formula	space group	case	functional	remark	result
cubic CsVN2 (cesium vanadium nitride)	Fd-3m	Zr_V defect, 1/8 substitution	r²SCAN	-	unit-cell parameter a 8.441 Å; ⟨d⟩ from the doped site to its 4 NNs 2.022 Å; change in average atomic volume 4.545 %
rhombohedral Sn2HfSiO6	R3	2D sheet, 1L	LDA	doubtful: it includes the strain energy of another functional's geometry	heat of formation -2.6 eV/atom
trigonal NiPtBi2 intermetallic	P-3m1	-	vdW-DF-C09	-	atomic volume 21 A^3/atom
Ru2Rh2NiAl5	-	(110) film, about 8 Å thick	r²SCAN	-	work function φ 4.8 eV
orthorhombic Pt2B (platinum boride)	Fddd	V_Pt× defect, supercell of 24 atoms	LDA	-	N(E) within ~0.4 eV of E_F 0.290 states/eV per atom
cubic Co3Si7 (cobalt silicide)	Im-3m	Ge_Si defect (4-fold site), Ge doping level: 7.14%	HSE06	-	calculated maximum bandgap in the neighbourhood of the Fermi energy 0.417 eV; calculated E_LUMO − E_HOMO 0.417 eV
tetragonal Ta4Al5 intermetallic	I4/mmm	Pb_Al defect (next to 8 Al and 4 Ta), 1/15 substitution	PBEsol	-	energy of substitution 2.1 eV
tetragonal CaPd4Bi2 intermetallic	P4_2/mnm	-	r2SCAN+SOC	-	N(E) within ~0.4 eV of E_F 0.500 states/eV per atom
tetragonal ScNb2Rh9 intermetallic	P4/mmm	N_i× defect, supercell of 48 atoms	r2SCAN+SOC	-	N(E) within ~0.4 eV of E_F 0.648 states/eV per atom
orthorhombic Ag6Cu5Al intermetallic	Amm2	V_Cu× defect (next to 4 Ag and 8 Cu), 36-atom supercell, referenced to the pure elements	HSE06	doubtful: it includes the strain energy of another functional's geometry	formation energy 0.7 eV
MgVO3	Cmcm	In substituting for V, 1 in 6	PBEsol	-	energy of substitution 3.5 eV
vacancy-ordered double perovskite Cs2TeBr6	Fm-3m	(111) surface, 18.8 Å film	HSE06	-	mean nearest-neighbour (NN) spacing 2.968 Å; height difference between the highest and lowest nuclei in the film 16.07 Å; minimum distance between any two atoms 2.690 Å
Co4SiGe	Pmc21	neutral Co-on-Si antisite, 24-atom cell, from the pure elements	MACE-MPA-0 (machine-learned potential)	-	formation energy 2.0 eV
hexagonal LaAu5 intermetallic	P6/mmm	Zn_Au defect (6-fold site), Zn doping level: 3.33%	r²SCAN	-	N(E) within ~0.4 eV of E_F 0.529 states/eV per atom
cubic Sr2FeNiO6 (strontium iron nickel oxide)	Fm-3m	V_Ni× defect, supercell of 40 atoms	r²SCAN	-	average outward displacement of the defect's nearest neighbors 0.113 Å; largest displacement magnitude among host-lattice atoms 0.113 Å
monoclinic LaAuO3 (lanthanum gold oxide)	P2_1/m	-	PBEsol	doubtful	effective mass of electrons 1.90 m₀
rhombohedral Mo2Se3Te	R3m	V_Mo× defect (next to 6 Se), 24-atom supercell, referenced to the pure elements	MACE-MPA-0 (machine-learned potential)	doubtful: it includes the strain energy of another functional's geometry	formation energy 3.7 eV
Sn2TeSe6	-	neutral Te-on-Sn antisite in a sheet, 27-atom cell	HSE06	-	electron affinity (EA) 4.8 eV
MgLaZn2In	I-4m2	(100) surface, 6.6 Å film	HSE12+SOC	doubtful: it includes the strain energy of another functional's geometry	surface energy σ 1.1 J/m²
kesterite ZnCu<sub>2</sub>GeS<sub>4</sub>	I-4	B substituting for Cu (site 1 of 2), 1-in-8 replacement	r²SCAN	-	lattice constant c 10.58 Å; ⟨d⟩ from the doped site to its 4 NNs 1.969 Å; change in average atomic volume -1.391 %
monoclinic InGaSSe	C2/m	-	r2SCAN+D3(BJ)	-	calculated maximum bandgap in the neighbourhood of the Fermi energy 1.382 eV; calculated E_LUMO − E_HOMO 1.382 eV
tetragonal Si6Ge5Sn	P-4m2	Sb_Ge defect (site 3 of 3), 1/20 substitution	PBEsol	-	energy of substitution 0.8 eV
orthorhombic ScNi3B2 (scandium nickel boride)	Imma	-	HSE06	-	N(E) within ~0.4 eV of E_F 0.349 states/eV per atom
monoclinic InGaLu2O6 (indium gallium lutetium oxide)	C2/m	-	LAK	doubtful: it includes the strain energy of another functional's geometry	enthalpy of mixing ΔH_mix from the Cmcm end members GaLuO3 and InLuO3 12.25 meV/atom